DFT results

When MnCr2VTe6 (space group I41/amd) is calculated with r²SCAN, the mean atomic volume is 27.8 A^3/atom. We ran r2SCAN+rVV10 on monoclinic Rh2GeS5 (space group C2, No. 5) and found that its mean atomic volume is 18.4 A^3/atom. We ran r2SCAN+rVV10 on tetragonal Al2TiS4 (space group P4122, No. 91) (NM calculation) and found that its mean atomic volume is 17.9 A^3/atom. We ran r²SCAN on monoclinic InGeO (space group P21/m, No. 11) and found that its mean atomic volume is 20.1 A^3/atom.